{"formula": "amorphous HfO2 on amorphous InGaZn4O7", "case": "added N atom (bonded to 1 H at 1.02 Å, 2 Ga at 1.90 to 1.91 Å and 1 Zn at 2.00 Å; 6.7 Å into the amorphous InGaZn4O7 from the interface) at N on O's site with added H (charge 0; 6.8 Å into the amorphous InGaZn4O7 from the interface) in a stack", "xc": "HSE", "remark": "one small model of the interface", "IAO-derived net atomic charge q(N) in the ground state [e]": -1.04}
{"formula": "amorphous InGaO_x (In/Ga = 1/5)", "case": "O atom (neighbours Ga at 1.83 Å (which has 4 O), Ga at 1.89 Å (5 O), In at 2.14 Å (5 O)), quenched structure 4, no defects, broadening of 1 eV, energy axis shifted so the ZnO peak matches experiment", "xc": "r²SCAN with a full core hole", "remark": "such values missed their lab check; a learned potential made the glass", "leading-edge position of the O K-edge XAS at σ_abs = 0.25 Mb [eV]": 532.31, "absorption-weighted mean photon energy ⟨E⟩ at the O K edge from 528 to 548 eV [eV]": 538.95, "O K-edge XAS peak position (1st of 4 peaks) [eV]": 534.0, "energy of the 2nd of 4 maxima in the oxygen K-edge X-ray absorption spectrum [eV]": 536.1, "O K-edge absorption peak energy (3rd of 4 peaks) [eV]": 540.3, "X-ray absorption peak energy Ep (O K edge, 4th of 4 peaks) [eV]": 542.8}
{"formula": "AlTi2C", "sg": "P6_3/mmc, no. 194", "case": "Au_{Ti} center", "xc": "optB86b-vdW on r²SCAN geometries", "remark": "not checked against measurements", "Au impurity formation energy, referenced to bulk Au and bulk Ti [eV]": 3.04}
{"formula": "clean InAs(110)", "case": "surface As atom (bonded to 3 In, and to Al of the adsorbate; 0.2 Å below the adsorbate-free surface's top heavy atom; one of 2 alike) beside the adsorbed product of the step AlMe3 → AlMe2* + Me*, adsorbed at a surface density of 0.64 × 10¹⁴ per cm²", "xc": "HSE06 ΔSCF on r²SCAN+rVV10 geometries", "remark": "its lab check passed, but had no case like this; its calibration, in a metal, may not carry over; the product may have lower forms", "BE(As 3d5/2) relative to E_vac of the surface prior to adsorption (single-line experimental calibration) [eV]": 45.36}
{"formula": "O vacancy near the nitrided SiO2/Si(001) interface", "case": "2.7 Å from interface 1 in a-SiO2, coordinated by 2 Si", "xc": "HSE", "remark": "one site in one model; one charge is only metastable; this method missed its lab check; includes rebonding", "ΔQ = (Σ mi ΔR_i²)^½ between charge states +2 and 0 [amu^½ Å]": 7.3}
{"formula": "the reaction Si2H6* → 2 SiH3* on Si-terminated NiSi2(111) precovered with 1.7 PF3 per nm²", "case": "1.15 nm² cell", "xc": "r²SCAN+rVV10//rev-vdW-DF2", "remark": "the same calculation in rev-vdW-DF2 missed its lab check on clean surfaces' barriers; only an estimate, as no saddle converged", "activation energy (Ea) relative to the adsorbed reactant state [eV]": 0.75, "apparent activation energy relative to the gas-phase reactant [eV]": 0.36, "change in apparent activation energy relative to the clean surface, both measured from the gas phase [eV]": -0.15}
{"formula": "HfO2 (polar orthorhombic Pca2₁) doped with Lu on 6.25% of the cation sublattice and charge-balanced by vacancies on 1.56% of O sites", "case": "coherent with the (111) plane of the polar phase at +2% biaxial strain, in its own most stable orientation, one SQS supercell (Hf30Lu2O63)", "xc": "r²SCAN+rVV10", "crystal volume per cation-sublattice site [Å^3]": 34.13, "mean of the two in-plane normal stresses (positive in tension) [GPa]": 6.7}
{"formula": "w-aluminum nitride", "case": "Hf_{Al}-V_{N} pair, overall spin moment 1 μB when the defect charge is +1, 2 μB when it is 0", "xc": "HISS", "ΔQ in the one-dimensional configuration coordinate diagram (+1/0) [amu^½ Å]": 1.51, "ΔR_max between charge states +1 and 0 [Å]": 0.09}
{"formula": "WC (tungsten carbide)", "sg": "P-6m2, no. 187", "case": "P_{i} center, lowest-energy site, P referenced to gas-phase P2", "xc": "PBEsol on rescaled r²SCAN geometries", "remark": "not checked against measurements; the small cell strains the interstitial, raising its energy", "solution energy without ZPE correction [eV]": 4.72, "heat of solution with the ZPE correction calculated in r2SCAN [eV]": 4.79}
{"formula": "B-O bond of BF2-OSi(OH)3 (model cluster of borosilicate glass) cleaved in water by HF with added HCl", "case": "3 more waters included explicitly, 1 mol dm⁻³ etchant with its components already associated, proceeds associatively, not by the lowest path found", "xc": "r²SCAN-D4/SMD//B3LYP-D4", "remark": "this method missed its lab check; rough, as a constrained structure stands in for a saddle", "ΔG‡ at 25 °C (maximum rise in G from the reactants or any prior minimum) [kJ mol⁻¹]": 74.2}
{"formula": "glassy As2Se3", "case": "reaction As-As + H2 → As-H + H-As of one molecule with one As-As bond, at one 2.51 Å bond picked for a low transition state and as typical, with the attacked As bonded to 1 Se and 2 As, and the leaving As to 2 Se and 1 As at angles of 89° and 107° to the bond, before the molecule comes", "xc": "r²SCAN+rVV10", "remark": "a learned potential made the glass", "net charge on the attacked As by Bader partitioning [e]": 0.18, "atoms-in-molecules (AIM) net charge of the leaving arsenic [e]": 0.40}
{"formula": "gas-phase abstraction reaction between Rh(EtCp)(CO)2 and CH3 yielding Rh(cyclo[C(CH2CH2)CHCHCHCH])(CO)2 plus CH4", "xc": "transition-state theory with Eckart tunneling on r²SCAN-D4//ωB97X-D3(BJ)", "remark": "not checked against measurements", "log10 k at 100 °C (high-pressure limit, k in cm³ molecule⁻¹ s⁻¹)": -18.4, "log10 k at 200 °C (high-pressure limit, k in cm³ molecule⁻¹ s⁻¹)": -17.6, "log10 k at 300 °C (high-pressure limit, k in cm³ molecule⁻¹ s⁻¹)": -16.9, "log10 k at 400 °C (high-pressure limit, k in cm³ molecule⁻¹ s⁻¹)": -16.4}
{"formula": "regular As-As bond with added 2 H near the interface of Al2O3 on As-terminated GaAs(001)", "case": "1.0 Å into the GaAs from its upper (001) interface with Al2O3, arsenic-terminated (interface 1)", "xc": "HSE", "remark": "one site in one model", "net spin magnetic moment in charge state 0 [μ_B]": 0.00}
{"formula": "HfO2/Si(001) interface", "case": "Hf atom (bonded to 5 O at 1.96 to 2.17 Å and 1 Si at 3.08 Å; 1.9 Å from the defect's centre; 2.1 Å into the amorphous HfO2 from the interface) at an O vacancy (charge 0; 1.0 Å into the amorphous HfO2 from the interface) in a stack", "xc": "r²SCAN ΔSCF on HSE06 geometries", "remark": "atoms' shifts narrowly missed their lab check; one small model of the interface; a final state kept from drawing electrons into an empty level; the frozen core made Hf's shifts 21% too large in test molecules", "Hf 4f binding energy shift relative to the average inside the defect-free amorphous HfO2 [eV]": -0.08}
{"formula": "polar orthorhombic hafnium oxide", "sg": "Pca2_1, no. 29", "case": "Y_{Hf}-V_{O} pair, defect charge 0, S = 1/2, O position (3 × Hf, d_avg = 2.10 Å), ~C1 point symmetry", "xc": "HSE", "remark": "the electron may be partly the host's own", "total hafnium spin population [electrons]": 0.44, "total oxygen spin population [electrons]": 0.35, "total yttrium spin population [electrons]": 0.20}
{"formula": "freestanding ZrO2 membrane with (-111) faces and 6 cation layers, derived from the monoclinic P21/c polymorph", "case": "bare, doped with 1 La for Zr and 1 F for O per 44 Å² cell, dopants in the outermost cation layer", "xc": "LDA on r²SCAN+rVV10 geometries", "remark": "the same calculation in r2SCAN+rVV10 missed its lab check", "segregation energy, E(La at site) − E(La at slab centre) [eV per La]": -2.266}